{"formula": "Sc5Bi4Te", "sg": "I4/m", "xc": "PBEsol", "density [g/cm³]": 7.64, "energy above competing phases [meV/atom]": 5, "states at Fermi level [per eV per atom]": 0.31}
{"formula": "RaBe(PO4)F", "sg": "Cc", "xc": "r²SCAN+rVV10", "density [g/cm³]": 5.64, "energy above competing phases [meV/atom]": -35, "cohesive energy [eV/atom]": 5.86}
{"formula": "Ti5V", "sg": "Amm2", "case": "nonmagnetic calculation", "xc": "r2SCAN", "density [g/cm³]": 4.85, "cohesive energy [eV/atom]": 4.60, "states at Fermi level [per eV per atom]": 1.152}
{"formula": "CrHf2O6", "sg": "P-1", "xc": "r²SCAN+U", "density [g/cm³]": 8.78, "energy above competing phases [meV/atom]": 136}
{"formula": "Sc3AsTe2", "sg": "C2/m", "xc": "PBEsol", "density [g/cm³]": 5.62, "energy above competing phases [meV/atom]": 41, "states at Fermi level [per eV per atom]": 0.55}
{"formula": "SrCu4F12", "sg": "Immm", "xc": "r²SCAN+U", "density [g/cm³]": 4.27, "energy above competing phases [meV/atom]": 28, "states at Fermi level [per eV per atom]": 0.07}
{"formula": "Sr16Co7ScNb8O48", "sg": "Fm-3m", "xc": "HSE06", "density [g/cm³]": 5.93, "energy above competing phases [meV/atom]": 6}
{"formula": "α-bismuth telluride", "xc": "rev-vdW-DF2", "density [g/cm³]": 7.62, "energy above competing phases [meV/atom]": -55, "observed": "density 7.73 g/cm³ (298 K)"}
{"formula": "MgAuCd2", "sg": "I4/mmm", "xc": "r2SCAN", "density [g/cm³]": 9.69, "energy above competing phases [meV/atom]": 80, "cohesive energy [eV/atom]": 2.04, "states at Fermi level [per eV per atom]": 0.30}
{"formula": "InAsTe", "sg": "Pnma", "xc": "r²SCAN+rVV10", "density [g/cm³]": 5.79, "energy above competing phases [meV/atom]": 70, "cohesive energy [eV/atom]": 2.97, "observed": "InAsTe (cubic): density 6.1 g/cm³ (calculated from lattice parameter, X-ray diffraction)"}
{"formula": "CdC5N4H5Cl3", "sg": "P21/c", "xc": "r²SCAN+rVV10", "density [g/cm³]": 2.52, "energy above competing phases [meV/atom]": 163, "cohesive energy [eV/atom]": 4.50}
{"formula": "LiBiSi2O6", "sg": "C2/c", "xc": "r2SCAN", "density [g/cm³]": 5.25, "energy above competing phases [meV/atom]": 28, "cohesive energy [eV/atom]": 5.53}
{"formula": "Ag16Hg7RhGe8O32", "sg": "P1", "xc": "r2SCAN", "density [g/cm³]": 7.66, "energy above competing phases [meV/atom]": 91, "cohesive energy [eV/atom]": 3.54}
{"formula": "Cs2PtAs2", "sg": "Cmcm", "xc": "r2SCAN", "density [g/cm³]": 5.89, "energy above competing phases [meV/atom]": -24, "cohesive energy [eV/atom]": 3.21}
{"formula": "Y2Mn5Co12", "sg": "R-3m", "xc": "r2SCAN", "density [g/cm³]": 7.52, "energy above competing phases [meV/atom]": 110, "cohesive energy [eV/atom]": 4.32, "states at Fermi level [per eV per atom]": 0.42}
{"formula": "Co8(BO4)(PO4)3F4", "sg": "P1", "xc": "r²SCAN+U", "density [g/cm³]": 4.41, "energy above competing phases [meV/atom]": 55}
{"formula": "SrSc4Si5O17", "sg": "P21/m", "xc": "r2SCAN", "density [g/cm³]": 3.53, "energy above competing phases [meV/atom]": 0, "cohesive energy [eV/atom]": 6.73}
{"formula": "Cu2GaAlSe2S2", "sg": "C2", "xc": "r²SCAN+rVV10", "density [g/cm³]": 4.67, "energy above competing phases [meV/atom]": 29, "cohesive energy [eV/atom]": 4.06}
{"formula": "spinel Lu2CdSe4", "xc": "r²SCAN+rVV10", "density [g/cm³]": 6.80, "energy above competing phases [meV/atom]": -5, "cohesive energy [eV/atom]": 4.75, "observed": "density 6.76 g/cm³ (spinel, X-ray density)"}
{"formula": "Ti2NbO5", "sg": "C2/m", "xc": "r2SCAN", "density [g/cm³]": 4.92, "energy above competing phases [meV/atom]": 77, "cohesive energy [eV/atom]": 6.75, "states at Fermi level [per eV per atom]": 0.11}
{"formula": "Li2MgSi", "sg": "P-43m", "xc": "r2SCAN", "density [g/cm³]": 1.73, "energy above competing phases [meV/atom]": 6, "cohesive energy [eV/atom]": 2.66}
{"formula": "AgSbTe", "sg": "C2/m", "xc": "r²SCANh", "density [g/cm³]": 6.62, "energy above competing phases [meV/atom]": 41}
{"formula": "NaCd2In6", "sg": "P42/mnm", "xc": "r²SCAN+rVV10", "density [g/cm³]": 7.09, "energy above competing phases [meV/atom]": 44, "cohesive energy [eV/atom]": 2.22, "states at Fermi level [per eV per atom]": 0.41}
{"formula": "Sc4N2S3", "sg": "C2/m", "xc": "r2SCAN", "density [g/cm³]": 3.22, "energy above competing phases [meV/atom]": 42, "cohesive energy [eV/atom]": 5.97}